First-principles data

Within rev-vdW-DF2, the reaction Pt(MeCp)(CH3)3(g) + (CH3)3CNH2(g) → Pt(s) + CH3C(CH2)NH2(g) + 5 C2H4(g) (remark: this method missed its lab check, putting depositions too far uphill) is found to have an electronic energy of reaction of 2.63 eV, a thermodynamic driving force as ΔG of reaction at 200 °C, each gas at 1 bar of -0.62 eV, a thermodynamic driving force as ΔG of reaction at 300 °C, each gas at 1 bar of -1.24 eV and a thermodynamic driving force as ΔG of reaction at 400 °C, each gas at 1 bar of -1.84 eV.
Within optB88-vdW//rev-vdW-DF2, the reaction Mo(PF3)6(gas) + 2 SiH3N(CH3)2(gas) ⟶ MoSi2(solid) + 6 PF3(gas) + 2 CH3NCH2(gas) + 4 H2(gas) (remark: this method missed its lab check, putting depositions too far uphill) is found to have an electronic energy of reaction of 4.72 eV, a thermodynamic driving force as ΔG of reaction at 200 °C, each gas at 1 bar of -2.42 eV, a thermodynamic driving force as ΔG of reaction at 300 °C, each gas at 1 bar of -3.72 eV and a thermodynamic driving force as ΔG of reaction at 400 °C, each gas at 1 bar of -5.01 eV.